Calculations on Ag1 Pd2 Sn4 (R-3m, rhombohedral) with PET-OMat-S (machine-learned potential) yield a bulk modulus B of 71 GPa. With HSE06+D3, we obtain for Hf1 S4 Se2 Sn2 (C2/m, monoclinic) an a of 19.16 Å, a cell parameter along the b axis of 3.685 Å, a unit-cell edge length c of 6.203 Å, a calculated density of 5.327 g/cm³, a mean nearest-neighbour distance of 2.583 Å and a β (conventional cell) of 91.42 °. Calculations on Pb3 S1 Te4 Zn2 (R3m, rhombohedral) (at 1.5 gigapascals) with DFT (r2SCAN) yield a relative change in volume ΔV/V_0 of -7.319 %. Calculations on Mg5 Se3 Te3 Zn1 (P3m1, trigonal) (+1.5% biaxial strain parallel to (11-20)) with DFT (r2SCAN) yield a calculated minimum vertical band gap of 2.092 eV. With HSE06+D3, we obtain for epsilon-InSe (+2.4% uniaxial strain parallel to [11-20]) a unit-cell edge length c of 17.00 Å, a calculated density of 5.297 g/cm³, a mean nearest-neighbour distance of 2.639 Å, a minimum first-shell coordination distance d_min of In of 2.638 Å, a maximum distance from In to its first-shell neighbors of 2.791 Å and a mean transverse strain ε_trans of -0.695 %. When InSe (ε-2H, P-6m2) is measured, c = 16.7 Å (single crystal, undoped, melt-grown, convergent beam electron diffraction). When unstrained InSe (phase not stated) is measured, the density is 5.55 g/cm³. With DFT-PBEsol, we obtain for C24H56BiI9N4 (P-1) (+1.5% uniaxial strain along [010]) (remark: doubtful) an electron effective mass of 4.00 m₀. Calculations on In1 S2 Sb3 Te4 (Pm, monoclinic) (-1% biaxial strain parallel to (001)) with HSE06+D3 yield a calculated bandgap energy of 0.58 eV. Calculations on Pb3Cl4Br2 (P-3m1) with SCAN+rVV10 yield a cell volume per atom of 29.6 A^3/atom. With DFT-PBEsol, we obtain for Cr3 Mn1 (Cmcm, orthorhombic) a DOS within ~0.2 eV of E_F of 1.181 states/eV per atom. With MS2, we obtain for Sb3S3O (P63/m) (remark: doubtful) a DOS within ~0.4 eV of E_F of 0.270 states/eV per atom. Calculations on Ta7Nb (C2/m) with MGGAC yield a calculated bandgap energy of 0.00 eV. With PET-OMat-S (machine-learned potential), we obtain for Cs4Li3AgTi2Te8 (C2) (+2% biaxial strain in the (001) plane) an E_strained − E_unstrained of 2.474 meV per atom and an average of the two in-plane principal stresses (tension taken as positive) of 0.524 GPa.